Computed values

* Si₅As₃H in P3̄m1, No. 164: DFT-r2SCAN density 3.02 g/cm³, energy above competing phases 32 meV/atom, cohesive energy 3.86 eV/atom
* η-Ta₂N₃: DFT-r2SCAN volume 10 Å³ per atom
* WGa₂ in P6₂22, No. 180: DFT-r2SCAN energy of formation 0.1 eV per atom
* Hf2ZrTi2Os5Ir5Al5 in C2, (011) surface: DFT-r2SCAN (remark: may be polar) surface energy 2.9 J/m²